First-principles data

gas-phase dissociation B(vinyl)2⁺ → B(vinyl)⁺ + C2H3 by ωB97M-V//ωB97X-D3(BJ) (remark: not checked against measurements) → energy of dissociation at 0 K 6.39 eV
clean (0001) face of Al2O3 in the alpha phase, Cl atom (bonded to Hf, and to Al of the surface; Cl-Hf 2.56 Å, Cl-surface Al 2.29 Å) of intact adsorbed HfCl4, coverage 0.73 per nm² by PBEsol ΔSCF on r2SCAN+rVV10 geometries (remark: not checked against measurements; at best metastable, as a reacted form is lower) → Cl 2p3/2 core-level shift (CLS) from the line of Cl bound to Hf in gas-phase HfCl4 -1.01 eV
elementary step CH2NH* + * → CH2* + NH* on Si-terminated TiSi2(111) in the C54 phase by r2SCAN+rVV10//rev-vdW-DF2 (remark: not checked against measurements) → reaction energy at infinite separation of the adsorbed species -0.22 eV
0.25 ML O(hcp)/Ru(0001) in the (2×2) phase, reaction MoOCl4 → MoCl4* + O*, 1.01 nm² cell, gas at 10 Pa by transition-state theory on rev-vdW-DF2//r2SCAN+rVV10 (remark: this method missed its lab check on sticking probabilities; a higher saddle may lie on the way; the product can fall back, so it assumes a further step that takes 1 s; with estimated vibrations) → log₁₀ of the net reaction rate per surface site (s⁻¹) at 150 °C, side reactions ignored -3.7, log₁₀ of the net reaction rate per surface site (s⁻¹) at 250 °C, side reactions ignored -2.9, log₁₀ of the net reaction rate per surface site (s⁻¹) at 350 °C, side reactions ignored -2.3, log₁₀ of the net reaction rate per surface site (s⁻¹) at 450 °C, side reactions ignored -1.9
α-cristobalite SiO2(101) with 4.9 single silanols per nm², reaction O-TaCl4* + H2O → O-TaCl3(OH)* + HCl (co-reactant's ligand exchange; following O-H* + TaCl5 → O-TaCl4* + HCl; the grafted Ta is bonded to one O and one OH of the surface), 1.63 nm² cell by r2SCAN+rVV10 → Ta-O internuclear distance across the new bond in the optimized product structure 1.83 Å, H-O internuclear distance across the new bond in the optimized product structure 0.96 Å
dissociation of adsorbed N2H4 into 2 adsorbed NH2 on Mo(111) by harmonic transition-state theory on RPBE//rev-vdW-DF2 → 200 °C forward rate constant, log10(k/s⁻¹) 11.0, 300 °C forward rate constant, log10(k/s⁻¹) 11.5, 400 °C forward rate constant, log10(k/s⁻¹) 11.8, log10 of the reverse rate constant in s⁻¹ at 300 °C, per site at unit coverages -14.7, log10 of the reactive sticking coefficient at 300 °C -0.2
reaction Al(N(CH3)2)2(CH3O)* → Al(N(CH3)2)(CH3O)* + N(CH3)2* on Al-terminated Al3Ta(110) by r2SCAN+rVV10//rev-vdW-DF2 (remark: the same calculation in rev-vdW-DF2 missed its lab check) → forward activation barrier from the adsorbed reactant 1.01 eV, saddle-point energy with respect to the gaseous reactant -2.66 eV
process SiFBrI(g) + e⁻ → SiFBr(g) + I⁺(g) + 2e⁻ by PBE0-D3(BJ)//ωB97X-D3(BJ) (remark: not checked against measurements) → minimum energy thermochemically required for the reaction at 0 K 11.91 eV
indium gallium zinc oxide (R3m), Ta at the In position, ordered model, charge +2 by r2SCAN → minimum principal value of the onsite force-constant tensor Φii of the tantalum atom 17.0 eV/Å², on-site force constant of Ta along the intermediate principal axis 28.1 eV/Å², maximum principal value of the onsite force-constant tensor Φii of the tantalum atom 28.1 eV/Å²
[Hf(CH4N2O)(OH)4(H2O)] (solvent: water), octahedral, singlet, ligand bound by 1 carbonyl O; ligand, in any protonation state: urea by ωB97M-V/SMD//B3LYP-D4 with no outer waters → Hf IAO atomic charge 1.68 e, intrinsic atomic orbital charge on the urea ligand 0.19 e, mean IAO fragment charge per hydroxido ligand -0.51 e, IAO fragment charge of coordinated H2O 0.17 e, most positive H atomic charge (IAO) 0.435 e
acetylacetone (enol) adsorbed on bare Si(100), with buckled dimers (p(2×2)), coverage 0.85 per nm², intact by CCSD(T)-corrected RPA+rSE//r2SCAN+rVV10 (remark: this method missed its lab check; at best metastable, as a reacted form is lower in r2SCAN+rVV10) → electronic adsorption energy ΔE_ads, exothermic negative -2.86 eV
C vacancy near the interface of SiO2 on 4H-SiC(11-20), 0.8 Å into the 4H-SiC from interface 2, at a site bonded to 1 O + 3 Si by HISS (remark: one site in one model; shallow levels aren't counted; the defect moves or rebonds away from this site; includes a wider rearrangement of the stack; a charge may be bound only by the small cell) → favored charge state with the Fermi energy at the 4H-SiC VBM 2 e, stable charge state for EF at the 4H-SiC conduction band minimum -4 e
gas-phase reaction Li(NEtMe) → Li + NEtMe by ωB97M(2)//PBE0-D3(BJ) (remark: not checked against measurements) → DH_298 (bond dissociation enthalpy) 242.9 kJ mol⁻¹
trifluoroacetylacetone (enol) adsorbed on Si0.5Ge0.5(100)-(2×1), with one H on each dimer atom, coverage 0.82 per nm², intact by RPBE-D3//r2SCAN+rVV10 (remark: not checked against measurements; one random arrangement of the alloy; at best metastable, as a reacted form is lower in r2SCAN+rVV10) → electronic adsorption energy ΔE_ads, exothermic negative -0.29 eV
Al(CH3CH(CH2)CH3)2(EtCp) adsorbed on Al/Co-terminated CoAl(110) by detailed balance with unit sticking on rev-vdW-DF2 (remark: this method missed its lab check on binding energies; the program warned about an electronic state) → base-10 logarithm of the desorption rate constant in s⁻¹ at 200 °C -12.6, base-10 logarithm of the desorption rate constant in s⁻¹ at 300 °C -6.8, base-10 logarithm of the desorption rate constant in s⁻¹ at 400 °C -2.7
amorphous ternary oxide containing indium and zinc in a mole ratio of 1 to 1, In atom (neighbours O at 1.99, 2.02, 2.09 and 2.16 Å; nearest metal In at 3.04 Å; 2.07 Å from the defect) at an O vacancy (charge +2; the missing O was bonded to 4 In; nearest metals In at 2.1 Å, In at 2.3 Å, In at 2.3 Å, In at 2.6 Å and Zn at 3.0 Å) by LAK ΔSCF on r2SCAN geometries (remark: not checked against measurements; a learned potential made the glass; without the cell's charged background, about 0.2 eV higher per unit of positive charge) → In 3d core-level binding energy shift relative to the In average in the defect-free film 0.27 eV